NaLi2MoF6 (space group R-3, no. 148); DFT (LDA); magnetization M: 0.30 μB per atom
ErPtSb (space group F-43m, no. 216); rVV10+U; magnetization M: 1.00 μB per atom
TbSF (space group P4/nmm, no. 129); DFT (r2SCAN); magnetization M: 2.00 μB per atom
Zr2VCrGe2 (space group Immm, no. 71); r2SCAN+SOC (remark: doubtful); magnetization M: 0.10 μB per atom
manganese ditelluride (space group P-3m1, no. 164); BEEF-vdW; magnetization M: 1.04 μB per atom
V4SiSe8 (space group F-43m, no. 216); DFT-PBEsol; magnetization M: 0.31 μB per atom
cobalt digermanide (space group Pnnm, no. 58), cell parameters taken from IrGe2; HSE12s; magnetization M: 0.33 μB per atom
MnPdNi10 (space group C2/m); PBEsol+SOC; magnetization M: 0.82 μB per atom